## NbNiZn [P-62m, #189]
DFT-r2SCAN results
D(E_F): 0.47 per eV per atom

## Pu2C3-type cerium sesquicarbide
DFT-r2SCAN results
D(E_F): 0.70 per eV per atom

## Ti5PtZn4 [P4/mmm, #123]
DFT-r2SCAN results
D(E_F): 0.48 per eV per atom

## HfOsAs [P-62m, #189]
DFT-r2SCAN results
D(E_F): 0.62 per eV per atom

## Y2InN [R-3m, #166]
DFT-r2SCAN results
D(E_F): 0.51 per eV per atom

## bismuth (Bi) [Cmmm, #65]
r2SCAN+rVV10 results
D(E_F): 0.49 per eV per atom

## Zr2Au3 [I4/mmm, #139]
DFT-r2SCAN results
D(E_F): 0.62 per eV per atom

## Nb6VSn [Pm-3]
DFT-r2SCAN results
D(E_F): 0.67 per eV per atom

## MgBi2 [Cmcm, #63]
r2SCAN+rVV10 results
D(E_F): 0.46 per eV per atom

## FeNbN [P4/nmm, #129]
DFT-r2SCAN results
D(E_F): 0.28 per eV per atom

## Ca8Mg2Sn [Immm]
DFT-r2SCAN results
D(E_F): 0.66 per eV per atom

## MnPaGe2O8 [I-4m2, #119]
r2SCAN+U results
D(E_F): 0.047 per eV per atom

## Hf4Zr2Ga3N3 [C2/c, #15]
DFT-r2SCAN results
D(E_F): 0.33 per eV per atom

## Ca5Ni6Ge6 [Im-3m]
DFT-r2SCAN results
D(E_F): 0.36 per eV per atom

## MgPd9Te2 [P4/mmm, #123]
DFT-r2SCAN results
D(E_F): 0.68 per eV per atom

## GdRu2B2 [Fddd, #70]
DFT-r2SCAN results
D(E_F): 0.31 per eV per atom

## La2CoC [Immm, #71]
r2SCAN+rVV10 results
D(E_F): 0.77 per eV per atom

## CaYRhPd [P4mm, #99]
DFT-r2SCAN results
D(E_F): 0.31 per eV per atom

## GdCo2Si2 [I4/mmm, #139]
DFT-r2SCAN results
D(E_F): 0.40 per eV per atom

## Ta6GaSb [Pm-3]
DFT-r2SCAN results
D(E_F): 1.27 per eV per atom

## YNi2Zn [P63/mmc]
DFT-r2SCAN results
D(E_F): 0.54 per eV per atom

## Bi4InSe7 [P-3m1, #164]
r2SCAN+rVV10 results
D(E_F): 0.63 per eV per atom

## Cu3OF5 [P-1, #2]
DFT-r2SCAN results
D(E_F): 0.15 per eV per atom

## Ba2BiHfO6 [I4/m, #87]
DFT-r2SCAN results
D(E_F): 0.25 per eV per atom